DFT results

The reaction Zr(SCH3)3* + F* → Zr vacancy + ZrF(SCH3)3(g) at a top Zr atom (originally bonded to 6 F; already out on the surface, 6.4 Å from its lattice site) on ZrO2(-111) (monoclinic, fluorinated surface, 18.0 F/nm²) (on a reconstructed surface, cell area 1.33 nm²) was studied in r2SCAN+rVV10 (remark: not checked against measurements; a state may be metastable; includes a rearrangement of the surface; the surface has many rebuilt forms, and lower ones may exist; the surface is metastable, as it has a lower form), where its E_des(etch product) equals 3.56 eV.